Computed values

crystal & system & functional & TS distance between the H and Cl atoms that become bonded [angstrom] & TS distance between the Hf and O atoms that become bonded [angstrom] & R(O-H) in the transition-state geometry, bond broken [angstrom] & R(Hf-Cl) in the transition-state geometry, bond broken [angstrom] & lower bound on the imaginary frequency of the transition state [1/cm] \\
\hline
hydroxylated α-cristobalite SiO2(101) with 4.9 single silanols per nm² & reaction Sn-O-H* + HfCl4 → Sn-O-HfCl3* + HCl (next cycle's ligand exchange; following O-H* + SnCl4 → O-SnCl3* + HCl and then O-SnCl3* + H2O → O-SnCl2(OH)* + HCl and then O-SnCl2(OH)* + H2O → O-SnCl(OH)2* + HCl and then O-SnCl(OH)2* + H2O → O-Sn(OH)3* + HCl; the grafted Sn is bonded to one O and one OH of the surface), 1.63 nm² supercell & r²SCAN+rVV10 & 1.31 & 1.98 & 1.85 & 2.85 & 55 \\